Computed values

ordered In0.75Ga0.25Se [I422] (lattice fixed to that of In3GaTe4) was studied in GGA-PBE, where its calculated direct gap E_g,dir equals 0.315 eV.

Within HSE06@PBE, Ba2AgSb [Fm-3m] (-0.5% biaxial strain in the (110) plane) is found to have a calculated direct gap E_g,dir of 0.945 eV.

Within HSE06@PBE, Pb2HfZrO6 (lead hafnium zirconium oxide) [P4/mmm] (under 16 GPa) is found to have a calculated direct gap E_g,dir of 3.479 eV.

Within r²SCAN, MgHf2O5 [Cmcm] (-2.4% uniaxial strain along [010], other dimensions held) is found to have a calculated direct gap E_g,dir of 5.730 eV.

wurtzite GaN (under 6 GPa) was studied in GW (G0W0 from PBE), where its calculated direct gap E_g,dir equals 3.110 eV. Measurements on GaN (wurtzite, P63mc) at ambient pressure find a band gap of 3.5 eV (300 K).

paraelectric LiTaO3 ((0001) in-plane biaxial strain of +4.5%) was studied in HSE06@PBE, where its calculated direct gap E_g,dir equals 4.840 eV. As measured, unstrained LiTaO3 (R3c) has a smallest direct gap of 4.9 eV (298 K).

B1 Ga1 N1 P1 [P3m1] was studied in GGA-PBE, where its calculated direct gap E_g,dir equals 0.418 eV.

Within GGA-PBEsol, BaFCl [P4/nmm] (+1.5% biaxial strain in the (001) plane) is found to have a calculated direct gap E_g,dir of 5.298 eV.

Within SCAN, GeSi3O8 [C2/m] (+1% biaxial strain in the (001) plane) is found to have a calculated direct gap E_g,dir of 4.403 eV.

YScTa2O8 (yttrium scandium tantalum oxide) [P2] ((001) in-plane biaxial strain of +1.6%) was studied in HSEsol, where its calculated direct gap E_g,dir equals 5.720 eV.

Bi1 Ge1 Sb1 Te4 [R-3m] (under 8 GPa) was studied in rVV10 (remark: doubtful: the gap is so narrow that the bands may be crossed or inverted), where its calculated direct gap E_g,dir equals 0.034 eV. Measurements on Bi1 Ge1 Sb1 Te4 (trigonal, R-3m) at ambient pressure find a band gap of 0.2 eV.

Ba8 Bi4 F1 N1 [C2/m] (-0.5% uniaxial strain parallel to [001]) was studied in AM05, where its calculated direct gap E_g,dir equals 0.765 eV.

rhombohedral KNbO3 [R3m] (+2% biaxial strain in the (0001) plane) was studied in GW (G0W0 from PBEsol), where its calculated direct gap E_g,dir equals 5.338 eV.

Within HSE, 2H-SnS2 [P-3m1] (-1.2% biaxial strain in the (0001) plane) is found to have a calculated direct gap E_g,dir of 2.736 eV. In the lab, unstrained SnS2 (CdI2 type, P-3m1) shows a smallest direct gap of 2.88 eV (single crystal, forbidden direct transitions, optical absorption).

Within GW (G0W0 from PBEsol), Ga3 In1 Se3 Te1 [P3m1] is found to have a calculated direct gap E_g,dir of 0.765 eV.

ScInAl2N4 (scandium indium aluminum nitride) [I-4] was studied in optB88-vdW, where its calculated direct gap E_g,dir equals 2.723 eV.